Computed values

wolframite-type NiWO₄, W_Ni (q = 0) defect, supercell of 24 atoms
functional: LDA
remark: not the ground state; doubtful: the moment doesn't fit the electron count, so bands are partly filled on this k-mesh
total magnetic moment per cell: 4.621 Bohr magnetons
highest spin magnetic moment among all atomic sites: 1.201 Bohr magnetons